Computed values

At the binary-encounter-Bethe (BEB) theory on Hartree-Fock orbitals with an ωB97M-V threshold level, gaseous SiCl(OSiH3) (name: chloro(siloxo)silicon) (remark: this method missed its lab check) shows a peak total electron-impact ionisation cross-section of 11.2 Å².
According to binary-encounter-Bethe (BEB) theory on G0W0 levels//ωB97X-D3(BJ), gaseous Mo(CO)2(N2) (name: dicarbonyl(dinitrogen)molybdenum) (remark: not checked against measurements) has a peak total electron-impact ionisation cross-section of 16.6 Å² and an electron energy at the ionization cross section maximum of 79 eV.
According to binary-encounter-Bethe (BEB) theory on G0W0 levels//ωB97X-D3(BJ), gaseous OAc (name: the neutral radical of the acetato ligand) (remark: this method missed its lab check) has a peak total electron-impact ionisation cross-section of 7.47 Å².
According to binary-encounter-Bethe (BEB) theory on G0W0 levels//ωB97X-D3(BJ), gaseous Li(allyl) (name: (allyl)lithium) (remark: this method missed its lab check) has a peak total electron-impact ionisation cross-section of 11.1 Å².
At the binary-encounter-Bethe (BEB) theory on Hartree-Fock orbitals with an ωB97M-V threshold level, gaseous GaMe2(dmp) (name: (3-dimethylaminopropyl)dimethylgallium) (remark: this method missed its lab check) shows a peak total electron-impact ionisation cross-section of 24.1 Å².
According to binary-encounter-Bethe (BEB) theory on G0W0 levels//ωB97X-D3(BJ), gaseous TaEt (name: ethyltantalum) (remark: not checked against measurements) has a peak total electron-impact ionisation cross-section of 14.1 Å² and an electron energy at the ionization cross section maximum of 58 eV.
At the binary-encounter-Bethe (BEB) theory on G0W0 levels//ωB97X-D3(BJ) level, gaseous TiBr2 (name: titanium dibromide) (remark: not checked against measurements) shows a peak total electron-impact ionisation cross-section of 12.7 Å² and an electron energy at the ionization cross section maximum of 62 eV.
According to binary-encounter-Bethe (BEB) theory on Hartree-Fock orbitals with an ωB97M-V threshold, gaseous BH(NH2)2 (name: diaminoborane) (remark: this method missed its lab check) has a peak total electron-impact ionisation cross-section of 7.26 Å².
According to binary-encounter-Bethe (BEB) theory on Hartree-Fock orbitals with an ωB97M-V threshold, gaseous SiF3(acac) (name: (acetylacetonato)trifluorosilane) (remark: this method missed its lab check) has a peak total electron-impact ionisation cross-section of 17.0 Å².
According to binary-encounter-Bethe (BEB) theory on Hartree-Fock orbitals with an ωB97M-V threshold, gaseous TeCl(SMe) (name: chloro(methanethiolato)tellurium) (remark: this method missed its lab check) has a peak total electron-impact ionisation cross-section of 14.5 Å².
At the binary-encounter-Bethe (BEB) theory on G0W0 levels//ωB97X-D3(BJ) level, gaseous SiCp (name: (cyclopentadienyl)silicon) (remark: this method missed its lab check) shows a peak total electron-impact ionisation cross-section of 16.4 Å².
According to binary-encounter-Bethe (BEB) theory on Hartree-Fock orbitals with an ωB97M-V threshold, gaseous ZnCl(StBu) (name: (tert-butanethiolato)chlorozinc) (remark: this method missed its lab check) has a peak total electron-impact ionisation cross-section of 19.4 Å².